First-principles data

Si7C3 (Cm), neutral Si vacancy (site 7 of 7), 30-atom cell by LAK → density of states within about 0.4 eV of the Fermi energy 0.142 states/eV per atom
(0 1 0) ordered Zr0.5Ti0.5O2 surface (Pc), 14.9 Å slab by WC (remark: doubtful: it includes the strain energy of another functional's geometry) → surface energy γ 1.22 J m⁻²
InS (indium(II) sulfide) (P6_3/mmc), 2D sheet, N = 2 layers by PBE+D3(BJ) → ionization potential (IP) 6.13 eV
CuPt-ordered InGaP2 (R3m), (11-20) surface, 6.0 Å film by PBEsol+D3(BJ) (remark: doubtful: it includes the strain energy of another functional's geometry) → surface energy γ 1.04 J m⁻²